We ran HSE06 hybrid DFT on CsLiCdO2 (space group C2/m) and found that its lattice parameter a is 11.53 angstrom, its lattice constant b is 3.678 angstrom, its cell parameter along the c axis is 8.429 angstrom, its density is 5.392 g/cm³, its average nearest-neighbor distance ⟨d_NN⟩ is 2.256 angstrom and its conventional unit cell angle β is 101.6 degrees.

We ran r2SCAN+D3(BJ) on Pt3SnS4Se4 (space group P-3m1, No. 164) and found that its lattice parameter a is 3.658 angstrom and its cell parameter along the c axis is 21.63 angstrom.

When Al-site Ag (site 1 of 2) in D022 vanadium trialuminide (space group I4/mmm, No. 139) (substituted fraction x = 1/27) is calculated with r2SCAN meta-GGA, the lattice parameter a is 3.757 angstrom, the cell parameter along the c axis is 8.247 angstrom, the ⟨d⟩ from the doped site to its 12 NNs is 2.763 angstrom and the change in average atomic volume is 0.759 %.

We ran r2SCAN meta-GGA on Al-site Ge in cubic antiperovskite AlLa3N (substituted fraction x = 1/8) and found that its lattice parameter a is 5.092 angstrom, its ⟨d⟩ from the doped site to its 12 NNs is 3.578 angstrom and its change in average atomic volume is -0.573 %.

When O-site F (next to 1 Ga and 1 Ta) in langasite-type Ca3Ga3Si2TaO14 (substituted fraction x = 1/28) is calculated with r2SCAN meta-GGA, the lattice parameter a is 8.081 angstrom, the cell parameter along the c axis is 5.054 angstrom, the ⟨d⟩ from the doped site to its 2 NNs is 2.095 angstrom and the change in average atomic volume is 0.844 %.

When Nb-site Ga in Nb2C (niobium subcarbide) (space group P-3m1, No. 164) (substituted fraction x = 1/18) is calculated with r2SCAN meta-GGA, the lattice parameter a is 3.129 angstrom, the cell parameter along the c axis is 4.976 angstrom, the ⟨d⟩ from the doped site to its 3 NNs is 2.427 angstrom and the change in average atomic volume is -0.356 %.

When RuS2 (Pa-3) is measured, a = 5.6 Å (pyrite, 298 K, X-ray diffraction). When pyrite-type RuS2 (space group Pa-3) is calculated with r2SCAN meta-GGA, the lattice parameter a is 5.630 angstrom.

We ran r2SCAN meta-GGA on Zr-site Pb in ZrGeO4 (zirconium germanate) (space group C2/c, No. 15) (substituted fraction x = 1/4) and found that its lattice parameter a is 6.920 angstrom, its lattice constant b is 10.73 angstrom, its cell parameter along the c axis is 4.892 angstrom, its ⟨d⟩ from the doped site to its 8 NNs is 2.277 angstrom and its change in average atomic volume is 1.877 %.

When S substituting for O (site 3 of 4) in Gd2Mo3O12 (space group P-421m) (1 in 24) is calculated with DFT (PBEsol), the lattice parameter a is 7.438 angstrom, the cell parameter along the c axis is 10.54 angstrom, the average nearest-neighbor distance at the doped site is 2.171 angstrom and the change in average atomic volume is -0.236 %.

We ran r2SCAN meta-GGA on Mg2Ca3Ba3 (space group C2/m, No. 12) and found that its lattice parameter a is 8.288 angstrom, its lattice constant b is 21.06 angstrom, its cell parameter along the c axis is 5.875 angstrom, its density is 2.668 g/cm³, its average nearest-neighbor distance ⟨d_NN⟩ is 3.693 angstrom and its avg. distance from Ca to its 4 NNs is 3.742 angstrom.

When Rh-site Fe in Pt3Rh (space group I4/mmm, No. 139) (substituted fraction x = 1/8) is calculated with r2SCAN meta-GGA, the lattice parameter a is 3.902 angstrom, the cell parameter along the c axis is 7.850 angstrom, the ⟨d⟩ from the doped site to its 12 NNs is 2.739 angstrom and the change in average atomic volume is 0.322 %.

When GaN (F-43m) is measured, a = 4.54 Å (zincblende, transmission electron microscopy). When zinc-blende GaN (space group F-43m) is calculated with HSE06 hybrid DFT, the lattice parameter a is 4.498 angstrom.